Simulation summary

Formula & Space group & Case & Theory & Remark & Result \\
\hline
Zr2AuAg & Pmmm & on the lattice of Zr2AuZn & OFR2 & - & density of states within about 0.2 eV of the Fermi level 0.950 states/eV per atom; mean Fermi velocity 4.653 10⁵ m/s \\
rhombohedral ordered InAs0.25Sb0.75 & #160 & - & hybrid DFT (HSE06) & - & density of states within about 0.2 eV of the Fermi level 0.022 states/eV per atom \\
tetragonal intermetallic TiIr2In & #123 & - & DFT-PBEsol & - & density of states within about 0.2 eV of the Fermi level 0.520 states/eV per atom; mean Fermi velocity 3.911 10⁵ m/s; shear modulus (Hill average) 92.53 GPa; Young's modulus (Hill average) 244.6 GPa; elastic constant C11 314.2 GPa; elastic constant C12 181.5 GPa \\
trigonal NbVS3Te & #156 & - & rVV10+SOC & - & density of states within about 0.2 eV of the Fermi level 0.607 states/eV per atom; largest spin moment on one atom 0.760 μB; largest orbital moment on one atom, in size 0.009 μB \\
tetragonal intermetallic Y3NbRu4 & #123 & - & hybrid DFT (HSE06) & doubtful & density of states within about 0.2 eV of the Fermi level 0.308 states/eV per atom \\
L21 TiCo2Ga & - & (001) plane strained biaxially by +3% & DFT (r2SCAN) & - & density of states within about 0.2 eV of the Fermi level 0.389 states/eV per atom; mean Fermi velocity 3.475 10⁵ m/s; spin polarisation near the Fermi level 73.91 %; largest spin moment on one atom 0.837 μB; energy relative to the unstrained cell 19.20 meV/atom; mean in-plane stress, positive in tension 8.098 GPa \\
cubic lithium palladium antimonide Li2PdSb & #216 & - & WC & - & density of states within about 0.2 eV of the Fermi level 0.315 states/eV per atom; mean Fermi velocity 8.012 10⁵ m/s \\
Cs2NbF4 & I4/mmm & - & DFT-PBEsol & - & density of states within about 0.2 eV of the Fermi level 0.773 states/eV per atom \\
rhombohedral intermetallic Sr2PtPd3 & #166 & (10-10) plane strained biaxially by +0.8% & DFT-PBEsol & - & density of states within about 0.2 eV of the Fermi level 0.561 states/eV per atom; energy relative to the unstrained cell 1.336 meV/atom; mean in-plane stress, positive in tension 1.341 GPa \\
orthorhombic barium copper sulfide Ba2Cu3S5 & #65 & - & N12 & - & density of states within about 0.2 eV of the Fermi level 0.330 states/eV per atom \\
tetragonal intermetallic MoPtAl2 & #123 & -3% biaxial strain in (001), no Poisson relaxation & r2SCAN-L & - & density of states within about 0.2 eV of the Fermi level 0.696 states/eV per atom; mean Fermi velocity 3.164 10⁵ m/s; energy relative to the unstrained cell 37.27 meV/atom; mean in-plane stress, positive in tension -14.27 GPa \\
orthorhombic hafnium aluminum silicide Hf2AlSi2 & #71 & - & vdW-DF3-opt2 & - & density of states within about 0.2 eV of the Fermi level 0.406 states/eV per atom \\
Lu2PdAl6 & P-3m1 & - & rSCAN & - & density of states within about 0.2 eV of the Fermi level 0.424 states/eV per atom \\
rhombohedral intermetallic Mg2AuZn3 & #166 & - & DFT-PBEsol & - & density of states within about 0.2 eV of the Fermi level 0.261 states/eV per atom; Drude plasma energy (mean over directions) 6.375 eV; Drude plasma energy (in the basal plane) 6.325 eV; Drude plasma energy (along c) 6.475 eV; resistivity times mean free path, ρλ (mean over directions) 12.96 10⁻¹⁶ Ω m²; resistivity times mean free path, ρλ (in the basal plane) 13.18 10⁻¹⁶ Ω m² \\
rhombohedral silver silicide Ag3Si2 & #166 & same cell size and shape as Cu3Si2 & WC & - & density of states within about 0.2 eV of the Fermi level 0.241 states/eV per atom \\
hexagonal ordered Ga0.875Al0.125 & #187 & - & DFT (LDA) & - & density of states within about 0.2 eV of the Fermi level 0.385 states/eV per atom \\
tetragonal Ga3Al2N2Sb3 & #119 & - & DFT (r2SCAN) & - & density of states within about 0.2 eV of the Fermi level 0.280 states/eV per atom \\
tetragonal Ag2IrNiCu2Al2 & #115 & - & hybrid DFT (HSE06) & - & density of states within about 0.2 eV of the Fermi level 0.330 states/eV per atom \\
hcp Au & P63/mmc & -1% uniaxial strain along [11-20] & OFR2 & - & density of states within about 0.2 eV of the Fermi level 0.291 states/eV per atom; mean Fermi velocity 13.26 10⁵ m/s \\
trigonal chromium oxide Cr2O & #164 & same cell size and shape as V2O & hybrid DFT (HSE06) & - & density of states within about 0.2 eV of the Fermi level 0.341 states/eV per atom; spin polarisation near the Fermi level 48.97 %; largest spin moment on one atom 2.010 μB \\
orthorhombic intermetallic PtIr & #59 & - & vdW-DF2 & - & density of states within about 0.2 eV of the Fermi level 1.153 states/eV per atom; mean Fermi velocity 3.918 10⁵ m/s; Drude plasma energy (mean over directions) 6.827 eV; resistivity times mean free path, ρλ (mean over directions) 5.599 10⁻¹⁶ Ω m² \\
tetragonal potassium cobalt phosphide KCo2P2 & #139 & - & vdW-DF3-opt2 & - & density of states within about 0.2 eV of the Fermi level 0.476 states/eV per atom \\
rhombohedral InGa3Sb2As2 & #160 & - & DFT (r2SCAN) & - & density of states within about 0.2 eV of the Fermi level 0.024 states/eV per atom \\
tetragonal intermetallic MoMnFeAl & #99 & (100) plane strained biaxially by +1.2% & MS1 & - & density of states within about 0.2 eV of the Fermi level 0.365 states/eV per atom; mean Fermi velocity 2.896 10⁵ m/s; energy relative to the unstrained cell 5.016 meV/atom; mean in-plane stress, positive in tension 5.458 GPa \\